Computed values

We ran AM05 on the Y-Lu-Au compound YLuAu₆ (Pmm2, No. 25) (remark: doubtful: it includes the strain energy of another functional's geometry) and found that its energy of mixing from YAu3 and LuAu3 in the Pmmn structure is 1.055 meV/atom.